Al<sub>10</sub>Ba<sub>3</sub>GeO<sub>20</sub> (C2/m, No. 12), (010) face, terminated by 2 O, with 2 Al beneath, from the bulk band edges
functional: DFT-HSE06
ionization potential: 8.14 eV

Sr2SeS (P4/mmm), (100) surface, ending in half a plane of SrSe over SrS, from the bulk band edges
functional: DFT-HSE06
ionization potential: 5.35 eV

zinc-blende GaAs (F-43m), (100) surface, ending in half a plane of Ga over As, from the bulk band edges
functional: DFT-r2SCAN
ionization potential: 4.80 eV
measured: ionisation energy = 5.23 eV ((100) face, c(4x4) reconstructed surface, UPS)

delafossite CuRhO2 (R-3m), (10-11) surface, ending in half a plane of Cu over O, from the bulk band edges
functional: DFT-r2SCAN
ionization potential: 5.79 eV

TaAlCa<sub>2</sub>O<sub>6</sub> (P2<sub>1</sub>/c, No. 14), (001) face, Ca<sub>2</sub>O<sub>2</sub>-terminated, with 2 O beneath, from the bulk band edges
functional: DFT-r2SCAN
ionization potential: 4.87 eV

NbTl<sub>3</sub>Se<sub>4</sub> (I-43m, No. 217), (110) face, terminated by half a plane of Tl, with Se beneath, from the bulk band edges
functional: DFT-HSE06
ionization potential: 5.51 eV

C<sub>12</sub>H<sub>10</sub>N<sub>2</sub>O<sub>4</sub>SZn (C2/c, No. 15), (010) face, terminated by 2 O, with S, 2 O, half a plane of H, Zn, C<sub>2</sub>H<sub>2</sub>, C<sub>2</sub>N<sub>2</sub> and C<sub>4</sub>H<sub>2</sub> beneath, from the bulk band edges
functional: r²SCAN+rVV10
ionization potential: 8.67 eV

BaSnP<sub>2</sub>O<sub>8</sub> (C2/m, No. 12), (11-2) face, O-terminated, with O and 2 O beneath, from the bulk band edges
functional: DFT-HSE06
ionization potential: 8.82 eV